DFT results

conversion of adsorbed CH₂C(O)O and adsorbed oxygen into adsorbed CHC(O)O and adsorbed OH on Ru(10-11) by optB88-vdW//rev-vdW-DF2 (remark: not checked against measurements) → ΔE_r (each adsorbed species calculated separately) 0.65 eV
F2 adsorbed on hydroxylated monoclinic HfO2(-111), with 2.3 terminal OH and 2.3 bridging OH per nm², coverage 0.76 per nm², reacted: split into 2 × F (on Hf), 1 F-F bond opened by RPBE-D3//r2SCAN+rVV10 (remark: not checked against measurements; other products may be lower) → energy change on reactive adsorption of the gas-phase molecule (negative if exothermic) -3.91 eV
InGaZnO4 in P2/m, Cr on Ga's site, with its cations ordered, in its lowest form at each charge by DD-r2SCAN (remark: not checked against measurements) → trace of the relaxation volume tensor for q = +1, E_F at the VBM 1.0 Å³, defect relaxation volume in charge state +1 at E_F = E_CBM 4.7 Å³
gaseous NbF3, name: niobium trifluoride by ωB97X-D3(BJ) (remark: a ground state's spin is unsure) → ZPE 0.143 eV